Simulation summary

chlorinated α-Al2O3(0001), 5.1 Cl (terminal) and 5.1 OH (bridging) per square nanometre, reaction O-H* + BCl3 → O-BCl2* + HCl (first ligand exchange), 1.37 nm² surface cell / HSE06-D3(BJ)//r2SCAN+rVV10 (remark: not checked against measurements; other bonds change too) / reaction energy after byproduct desorption, relative to the separated reactants 0.85 eV / ΔE (separated reactants → adsorbed products, before desorption) 0.69 eV / desorption energy of the gas-phase product 0.16 eV
reaction Al(CH3CH(CH2)CH3)(acac)* → Al(CH3CH(CH2)CH3)* + acac* on Al-terminated NiAl(100), acac: acetylacetonate / optB88-vdW//rev-vdW-DF2 (remark: this method puts whole depositions too far uphill) / energy of reaction with all species adsorbed separately 0.06 eV
dissociation of adsorbed CH3C(CH2)NCCHN into adsorbed CH3C(CH)NCCHN and H on the Co/Si-terminated CoSi2(110) surface / optB88-vdW//rev-vdW-DF2 (remark: not checked against measurements) / energy of reaction with all species adsorbed separately -0.07 eV
hydrogenated amorphous silicon carbon nitride (SiCN:H) with 21 at.% H (model composition Si46N32C26H28), reaction Si-N + HCl → Si-Cl + H-N of one molecule with one Si-N bond, at one 1.71 Å bond picked for a low transition state and as typical, with the attacked Si bonded to 1 H and 3 N, and the leaving N to 1 H and 2 Si at angles of 92° and 131° to the bond / r2SCAN on r2SCAN+rVV10 geometries (remark: the same calculation in r2SCAN+rVV10 missed its lab check on reaction energies; the glass is a bond-switching model; this glass's gap and easiest reactions may be those of defects; the attacked bond doesn't fully break) / ΔEr with respect to the isolated gas molecule and the empty glass host (exothermic if < 0) -0.88 eV
dissociation of adsorbed HCOOH into adsorbed CHOH and O on Ru(0001) with 1.9 preadsorbed Cp ligands per nm², 1.59 nm² surface supercell / optB88-vdW//rev-vdW-DF2 (remark: not checked against measurements; an adsorbed state may be short-lived) / energy of reaction with all species adsorbed separately -0.54 eV
α-cristobalite SiO2(101) surface with 4.9 single silanol groups/nm², reaction Mg-O-H* + ZrCl4 → Mg-O-ZrCl3* + HCl (next cycle's ligand exchange; following O-H* + MgCp2 → O-Mg(C5H5)* + CpH and then O-Mg(C5H5)* + H2O → O-Mg(OH)* + CpH; the grafted Mg is bonded to two O and one OH of the surface), 1.63 nm² surface cell / r2SCAN+rVV10 (remark: not checked against measurements; the reference surface relaxed to a lower form; the starting fragment isn't quite the equation's; the surface rearranged as it relaxed) / reaction energy after byproduct desorption, relative to the separated reactants -0.30 eV
SiHCl3* ⟶ SiCl3* + H* on the Si-terminated ZrSi2(021) surface (c < a < b) / optB88-vdW//rev-vdW-DF2 (remark: not checked against measurements) / energy of reaction with all species adsorbed separately -1.21 eV
the reaction Mo(cyclo[CCHCHCHCH])* → Mo* + cyclo[CCHCHCHCH]* on Si-terminated hexagonal MoSi2(10-11) / RPBE//rev-vdW-DF2 (remark: this method puts whole depositions too far uphill) / energy of reaction with all species adsorbed separately 1.76 eV